First-principles data

According to r²SCAN+rVV10, a free-standing (1̄11) slab of monoclinic (P21/c) ZrO₂ with 5 cation layers (with 1 × (O replaced by 2 Cl) on each face per 44 Å² cell) (remark: not checked against measurements) has a longitudinal surface stress along the 6.76 Å edge of the surface cell (negative if compressive) of 0.80 N/m, a transverse surface stress (90° to the 6.76 Å cell axis, tensile > 0) of 1.52 N/m and a magnitude of the surface stress fxy (x along the 6.76 Å cell edge) of 0.04 N/m.